First-principles data

W2VC3 (Cm, #8) / PET-OMat-S (machine-learned potential) / G_VRH: 231.1 GPa / Young's modulus (Voigt–Reuss–Hill average): 567.5 GPa / isotropic Poisson ratio (VRH): 0.228 / polycrystalline P-wave velocity: 7.267 km/s / polycrystalline transverse sound velocity: 4.315 km/s / Debye characteristic temperature from elastic data: 657.3 K
ZnSbSe2S (P-1, #2) / MACE-MPA-0+D3(BJ) (machine-learned potential) / G_VRH: 11.91 GPa / Young's modulus (Voigt–Reuss–Hill average): 31.37 GPa / isotropic Poisson ratio (VRH): 0.318
BaPbI (R-3m) / rVV10 / G_VRH: 8.33 GPa / Young's modulus (Voigt–Reuss–Hill average): 21.97 GPa / second-order elastic constant C11: 35.44 GPa / second-order elastic constant C12: 19.53 GPa / second-order elastic constant C13: 15.48 GPa / second-order elastic constant C33: 20.50 GPa
BeLiVO4 (I-4, #82) / DFT (LDA) / G_VRH: 41.21 GPa / Young's modulus (Voigt–Reuss–Hill average): 102.0 GPa / second-order elastic constant C11: 106.7 GPa / second-order elastic constant C12: 33.72 GPa / second-order elastic constant C13: 47.83 GPa
BeCd3Se2Te2 (C2) / SevenNet-0 (machine-learned potential) / G_VRH: 13.27 GPa / Young's modulus (Voigt–Reuss–Hill average): 36.03 GPa / highest Γ-point phonon frequency of the simulation cell: 448.4 cm-1 / E_mix (ref. Be2SeTe and Cd2SeTe, both I-42d): 18.91 meV per atom / isotropic Poisson ratio (VRH): 0.358 / polycrystalline P-wave velocity: 3.325 km/s
OsGaIn (I4mm) / PET-OMat-S (machine-learned potential) / G_VRH: 70.90 GPa / Young's modulus (Voigt–Reuss–Hill average): 179.6 GPa / second-order elastic constant C11: 222.1 GPa / second-order elastic constant C12: 117.5 GPa / second-order elastic constant C13: 79.86 GPa / second-order elastic constant C33: 174.6 GPa
SnP2 (Pa-3, #205) / PET-OMAD-S (machine-learned potential) / G_VRH: 42.44 GPa / Young's modulus (Voigt–Reuss–Hill average): 107.2 GPa / second-order elastic constant C11: 135.9 GPa / second-order elastic constant C12: 44.91 GPa / second-order elastic constant C44: 40.52 GPa / highest Γ-point phonon frequency of the simulation cell: 472.4 cm-1
ordered K2S0.5Se0.5 (P4/mmm, #123) / DFT-PBEsol / G_VRH: 9.40 GPa / Young's modulus (Voigt–Reuss–Hill average): 24.25 GPa / second-order elastic constant C11: 31.39 GPa / second-order elastic constant C12: 14.27 GPa / second-order elastic constant C13: 12.00 GPa
YbNi4Zn (F-43m) / DFT-PBEsol / G_VRH: 66.37 GPa / Young's modulus (Voigt–Reuss–Hill average): 173.8 GPa / second-order elastic constant C11: 225.7 GPa / second-order elastic constant C12: 115.1 GPa / second-order elastic constant C44: 74.97 GPa / maximum spin magnetic moment on a single atom: 0.202 μ_B
WPd2Ag (P4/mmm, #123) / PET-MAD-S 1.6 (machine-learned potential) / G_VRH: 68.55 GPa / Young's modulus (Voigt–Reuss–Hill average): 179.9 GPa / second-order elastic constant C11: 286.2 GPa / second-order elastic constant C12: 79.91 GPa / second-order elastic constant C13: 124.6 GPa / second-order elastic constant C33: 211.9 GPa
Co2Ga2Ge (P-3m1, #164) / SevenNet-0 (machine-learned potential) / G_VRH: 36.67 GPa / Young's modulus (Voigt–Reuss–Hill average): 101.0 GPa / second-order elastic constant C11: 181.7 GPa / second-order elastic constant C12: 117.0 GPa / second-order elastic constant C13: 101.8 GPa / second-order elastic constant C33: 221.5 GPa
ordered LaAl0.5In1.5Te3 (Cm, #8) / DFT-PBEsol / G_VRH: 13.01 GPa / Young's modulus (Voigt–Reuss–Hill average): 34.39 GPa / highest Γ-point phonon frequency of the simulation cell: 223.7 cm-1 / isotropic Poisson ratio (VRH): 0.321 / polycrystalline P-wave velocity: 2.874 km/s / polycrystalline transverse sound velocity: 1.475 km/s
Ga5AlN6 (Cmmm, #65) / DFT-PBEsol / G_VRH: 163.1 GPa / Young's modulus (Voigt–Reuss–Hill average): 398.2 GPa / isotropic Poisson ratio (VRH): 0.221 / polycrystalline P-wave velocity: 8.123 km/s / polycrystalline transverse sound velocity: 4.862 km/s
Pb2CdS3 (Immm, #71) / SevenNet-l3i5 (machine-learned potential) / G_VRH: 20.71 GPa / Young's modulus (Voigt–Reuss–Hill average): 55.68 GPa / isotropic Poisson ratio (VRH): 0.344 / polycrystalline P-wave velocity: 3.550 km/s / polycrystalline transverse sound velocity: 1.731 km/s / Debye characteristic temperature from elastic data: 198.2 K
ordered Sn0.1Si0.9 (R3m, #160) / PET-MAD-S 1.6 (machine-learned potential) / G_VRH: 48.84 GPa / Young's modulus (Voigt–Reuss–Hill average): 121.7 GPa / second-order elastic constant C11: 149.8 GPa / second-order elastic constant C12: 47.55 GPa / second-order elastic constant C13: 38.73 GPa / second-order elastic constant C33: 169.2 GPa
ordered MgSiP0.5SbAs0.5 (C2, #5) / SevenNet-l3i5 (machine-learned potential) / G_VRH: 17.91 GPa / Young's modulus (Voigt–Reuss–Hill average): 48.27 GPa / highest Γ-point phonon frequency of the simulation cell: 401.2 cm-1 / E_mix (ref. Mg2Si2PAs3 and Mg2Si2PSb3, both C2): 24.89 meV per atom / isotropic Poisson ratio (VRH): 0.348 / polycrystalline P-wave velocity: 4.634 km/s
Sr2Al2Si2P3N3 (P1, #1) / DFT-PBEsol / G_VRH: 50.86 GPa / Young's modulus (Voigt–Reuss–Hill average): 131.5 GPa / highest Γ-point phonon frequency of the simulation cell: 751.5 cm-1 / E_mix (ref. SrAlSiN3 and SrAlSiP3, both P21): 67.38 meV per atom / isotropic Poisson ratio (VRH): 0.293 / polycrystalline P-wave velocity: 7.074 km/s
HgCd5S4Te2 (R3, #146) / PET-MAD-S 1.6+D3(BJ) (machine-learned potential) / G_VRH: 13.72 GPa / Young's modulus (Voigt–Reuss–Hill average): 37.75 GPa / second-order elastic constant C11: 70.15 GPa / second-order elastic constant C12: 42.08 GPa / second-order elastic constant C13: 38.13 GPa / second-order elastic constant C33: 79.33 GPa
RaTiO3 (Pm-3m, #221) / PET-MAD-S 1.6 (machine-learned potential) / G_VRH: 101.5 GPa / Young's modulus (Voigt–Reuss–Hill average): 248.3 GPa / second-order elastic constant C11: 270.3 GPa / second-order elastic constant C12: 89.24 GPa / second-order elastic constant C44: 109.5 GPa / isotropic Poisson ratio (VRH): 0.223
VWS4 (Amm2) / HSE06+D3(BJ) (remark: doubtful) / G_VRH: 53.21 GPa / Young's modulus (Voigt–Reuss–Hill average): 127.5 GPa / maximum spin magnetic moment on a single atom: 1.019 μ_B / isotropic Poisson ratio (VRH): 0.198
Y4CuIr3 (Im-3m, #229) / PET-OMAD-S (machine-learned potential) / G_VRH: 35.55 GPa / Young's modulus (Voigt–Reuss–Hill average): 96.89 GPa / highest Γ-point phonon frequency of the simulation cell: 199.5 cm-1 / E_mix (ref. YIr and YCu, both Pm-3m): -26.41 meV per atom / isotropic Poisson ratio (VRH): 0.363 / polycrystalline P-wave velocity: 3.946 km/s
LaLuS2 (R-3m) / SevenNet-l3i5 (machine-learned potential) / G_VRH: 38.82 GPa / Young's modulus (Voigt–Reuss–Hill average): 103.2 GPa / second-order elastic constant C11: 143.6 GPa / second-order elastic constant C12: 62.90 GPa / second-order elastic constant C13: 89.75 GPa / second-order elastic constant C33: 136.4 GPa
ZrNb3C2N2 (Pmmm, #47) / PET-OMAD-S (machine-learned potential) / G_VRH: 142.1 GPa / Young's modulus (Voigt–Reuss–Hill average): 360.8 GPa / isotropic Poisson ratio (VRH): 0.269 / polycrystalline P-wave velocity: 7.553 km/s / polycrystalline transverse sound velocity: 4.244 km/s / Debye characteristic temperature from elastic data: 630.3 K
BaPbHf2O6 (Imm2, #44) / DFT-PBEsol / G_VRH: 71.68 GPa / Young's modulus (Voigt–Reuss–Hill average): 185.2 GPa / isotropic Poisson ratio (VRH): 0.291 / polycrystalline P-wave velocity: 5.128 km/s / polycrystalline transverse sound velocity: 2.782 km/s
MnFeO3 (R3, #146) / SevenNet-0 (machine-learned potential) / G_VRH: 45.05 GPa / Young's modulus (Voigt–Reuss–Hill average): 119.6 GPa / second-order elastic constant C11: 178.3 GPa / second-order elastic constant C12: 91.92 GPa / second-order elastic constant C13: 77.76 GPa / second-order elastic constant C33: 189.2 GPa
PtNi2Cu3 (P-6m2, #187) / EAM (force field) / G_VRH: 50.72 GPa / Young's modulus (Voigt–Reuss–Hill average): 135.8 GPa / second-order elastic constant C11: 232.4 GPa / second-order elastic constant C12: 132.5 GPa / second-order elastic constant C13: 76.74 GPa / second-order elastic constant C33: 229.2 GPa
NiPt5Rh2 (I4/mmm, #139) / MACE-MPA-0 (machine-learned potential) / G_VRH: 87.30 GPa / Young's modulus (Voigt–Reuss–Hill average): 234.4 GPa / highest Γ-point phonon frequency of the simulation cell: 219.2 cm-1 / E_mix (ref. Ni3Rh and Pt3Rh, both Pm-3m): -24.31 meV per atom / isotropic Poisson ratio (VRH): 0.342 / polycrystalline P-wave velocity: 4.577 km/s
Zr4V3CrGe4 (C2/m, #12) / SevenNet-0 (machine-learned potential) / G_VRH: 39.03 GPa / Young's modulus (Voigt–Reuss–Hill average): 107.2 GPa / highest Γ-point phonon frequency of the simulation cell: 286.5 cm-1 / isotropic Poisson ratio (VRH): 0.373 / polycrystalline P-wave velocity: 5.233 km/s / polycrystalline transverse sound velocity: 2.355 km/s
La2OCl (R-3m, #166) / MACE-MPA-0 (machine-learned potential) / G_VRH: 38.22 GPa / Young's modulus (Voigt–Reuss–Hill average): 97.67 GPa / second-order elastic constant C11: 122.5 GPa / second-order elastic constant C12: 41.79 GPa / second-order elastic constant C13: 54.58 GPa / second-order elastic constant C33: 112.8 GPa
CdZn4O5 (C2/m) / DFT-PBEsol / G_VRH: 58.96 GPa / Young's modulus (Voigt–Reuss–Hill average): 158.6 GPa / isotropic Poisson ratio (VRH): 0.345 / polycrystalline P-wave velocity: 5.844 km/s / polycrystalline transverse sound velocity: 2.846 km/s
Ca4Mg2SbAsBi2 (Cm) / PET-MAD-S 1.6 (machine-learned potential) / G_VRH: 24.74 GPa / Young's modulus (Voigt–Reuss–Hill average): 60.56 GPa / isotropic Poisson ratio (VRH): 0.224 / polycrystalline P-wave velocity: 3.860 km/s / polycrystalline transverse sound velocity: 2.302 km/s / Debye characteristic temperature from elastic data: 246.1 K
CaMgZn2Bi2N6 (P1, #1) / PET-OMAD-S (machine-learned potential) / G_VRH: 40.97 GPa / Young's modulus (Voigt–Reuss–Hill average): 109.3 GPa / highest Γ-point phonon frequency of the simulation cell: 622.9 cm-1 / E_mix (ref. CaMg3Bi2N6 and CaZn3Bi2N6, both P1): -1.698 meV per atom / isotropic Poisson ratio (VRH): 0.334 / polycrystalline P-wave velocity: 5.027 km/s